DFT results

r2SCAN + transition-state theory with r2SCAN vibrations run on Si(ads) on the Fe2P-type Pd2Si(11-20) surface (Pd termination), most stable termination, unreconstructed (remark: this method missed its lab check on pure metals' adatoms; the vibrations may not be converged with the k-points; a lower path may exist; no saddle was resolved above the path's highest minimum; the saddle point is unconfirmed; this ideal face wouldn't be stable in equilibrium; the crystal distorts easily, so it may depend on the cell; may be far off, as the crystal is nearly unstable) finished: log10 of the single-defect diffusivity transverse to [001] in cm² s⁻¹ at 300 °C = -10.4, decimal logarithm of the thickness-weighted surface mass diffusivity δD in cm³/s at 100 °C, across [001], in the stoichiometric crystal = -32.4, decimal logarithm of the thickness-weighted surface mass diffusivity δD in cm³/s at 300 °C, across [001], in the stoichiometric crystal = -26.6, decimal logarithm of the thickness-weighted surface mass diffusivity δD in cm³/s at 400 °C, across [001], in the stoichiometric crystal = -25.1
PBEsol + transition-state theory with r2SCAN vibrations run on the Si vacancy on Si-terminated C11b MoSi2(101), ideal cut, lowest-energy termination (remark: the same calculation in r2SCAN missed its lab check on pure metals' adatoms; this ideal face wouldn't be stable in equilibrium) finished: log10 of the single-defect diffusivity transverse to [010] in cm² s⁻¹ at 300 °C = -14.4
PBEsol + transition-state theory with r2SCAN vibrations run on single W adatom on C11b WSi2(103) with mixed Si/W termination, bulk-truncated surface (remark: the same calculation in r2SCAN missed its lab check on pure metals' adatoms; its lowest form is W on Si's site plus Si adatom; this ideal face wouldn't be stable in equilibrium) finished: log10 of the defect diffusion coefficient along [010] in cm²/s at 300 °C = -6.9
PBEsol + transition-state theory with r2SCAN vibrations run on adatom of silicon on the Si-terminated (001) facet of PdSi in the MnP structure, most stable termination, unreconstructed (remark: the same calculation in r2SCAN missed its lab check on pure metals' adatoms; a lower path may exist; a lower form of the defect may exist; may depend on the cell's size; this ideal face wouldn't be stable in equilibrium; an unusually large prefactor, for which the harmonic approximation is untested) finished: log10 of the single-defect diffusivity transverse to [010] in cm² s⁻¹ at 300 °C = -11.2